| Compound | Space group | Case | Method | Remark | Result |
|---|---|---|---|---|---|
| AgS2Sc(11-20) surface | R3m, #160 | - | DFT (r2SCAN) | on (11−20), next to S and Sc | barrier to splitting adsorbed H2 in r2SCAN 1.30 eV; barrier to splitting gaseous H2 in r2SCAN 1.151 eV; energy of H2's fragments side by side in r2SCAN 1.07 eV; transition-state energy for splitting H2 in r2SCAN 1.15 eV |
| ordered MgSe0.5S0.5(112) surface | P-4m2, #115 | - | DFT (r2SCAN) | on (112), next to Mg and S | barrier to splitting adsorbed H2 in r2SCAN 1.31 eV; barrier to splitting gaseous H2 in r2SCAN 1.169 eV; energy of H2's fragments side by side in r2SCAN 1.14 eV; transition-state energy for splitting H2 in r2SCAN 1.17 eV |
| Cu2RhO5 | C2/c | (10-1) surface | DFT (r2SCAN) | on (10−1), next to O and Rh | barrier to splitting adsorbed H2 in r2SCAN 0.42 eV; barrier to splitting gaseous H2 in r2SCAN 0.343 eV; energy of H2's fragments side by side in r2SCAN -0.88 eV; transition-state energy for splitting H2 in r2SCAN 0.34 eV |
| brezinaite (Cr3S4) | C2/m, #12 | (20-1) face | DFT (r2SCAN) | on (20−1), next to Cr and S | barrier to splitting adsorbed H2 in r2SCAN 1.18 eV; barrier to splitting gaseous H2 in r2SCAN 1.029 eV; energy of H2's fragments side by side in r2SCAN 0.77 eV |